When the ligand transfer F* + Al(C2H5)3 → C2H5* + AlF(C2H5)2, which hands C2H5 to a top La atom (originally bonded to 9 F) on LaF3(0001) (1.33 nm² cell) is calculated with r2SCAN+rVV10, the q<sub>Bader</sub>(La, reacting atom) at the TS is 2.30 e, the q<sub>Bader</sub>(F, reacting atom) at the TS is -0.89 e, the q<sub>Bader</sub>(Al, reacting atom) at the TS is 2.43 e and the q<sub>Bader</sub>(C, reacting atom) at the TS is -0.49 e.